Computed values

4H-SiC in P63mc, interstitial C next to interstitial N, 4H polytype, charge -1, C1 symmetry, local vibrational mode: the 2nd highest of 7, shared by the defect's N and C
functional: HSE06 at r2SCAN's lattice
vibrational frequency in the harmonic approximation: 1278 cm-1

corundum (aluminium oxide), Mg–H defect pair (Mg_Al–H_i), charge +2, C1 symmetry, local vibrational mode: the 2nd highest of 3, a bend or wag of H across its bond to O
functional: PBEsol at r2SCAN's lattice
vibrational frequency in the harmonic approximation: 1256 cm-1

AlN(10-10) passivated with one NH2 group on every outermost Al and one H atom on every outermost N, band of the symmetric N-H stretch of NH2 bonded to Al (one mode per cell) at the reacting site after the step N-H* + Hf(NEtMe)4 → N-Hf(NEtMe)3* + HNEtMe, computational cell 0.9 nm² in area
functional: GGA-PBEsol
remark: the product may have lower forms
vibrational frequency in the harmonic approximation: 3381 cm-1

diamond cubic Si in Fd-3m, Se on Si's site next to interstitial F, charge 0, C1 but nearly Cs symmetry, local vibrational mode: the only one, mainly a stretch of Si-F
functional: RPBE at r2SCAN's lattice
vibrational wavenumber in the harmonic approximation using a cell with 64 sites and a single k point: 770 cm-1

β-Si3N4(0001) with surface densities of 6.0 nm⁻² for NH2 and 6.0 nm⁻² for NH, band of the antisymmetric deformation of CH3 bonded to Si (4 modes per cell) at the reacting site after the step N-H* + SiMe2(NMe2)2 → N-SiMe2(NMe2)* + HNMe2, computational cell 1.5 nm² in area
functional: r2SCAN+rVV10
remark: such values missed their lab check in r2SCAN+rVV10; the product may have lower forms
harmonic vibrational frequency (intensity-weighted average): 1453 cm-1
harmonic frequency with H replaced by D: 1045 cm-1

molybdenite (molybdenum(IV) sulfide) in P6_3/mmc, #194, O–H defect pair (O_S–H_i), 2H polytype, at the measured lattice, charge +1, C3v symmetry, local vibrational mode: the highest of 3, mainly a stretch of O-H
functional: RPBE
vibrational frequency in the harmonic approximation: 3548 cm-1

hydroxylated MgO(111), with 13.1 bridging OH per nm², band of the bend of OH bonded to three Mg and Mo (the lower in wavenumber of 2 such; one mode per cell) at the reacting site after the step O-H* + MoO2Cl2 → O-MoO2Cl* + HCl, 0.9 nm² cell
functional: r2SCAN+rVV10
remark: such values missed their lab check in r2SCAN+rVV10; the product may have lower forms
vibrational frequency in the harmonic approximation: 816 cm-1
harmonic frequency with H replaced by D: 594 cm-1

monoclinic HfO2 in P21/c, C on O's site next to Mg on Hf's site, charge 0, at a 3-fold site of O, C1 symmetry, local vibrational mode: the only one, mainly a stretch of O-C
functional: RPBE at r2SCAN's lattice
remark: its lab check passed, but had no case like this
vibrational frequency in the harmonic approximation: 1227 cm-1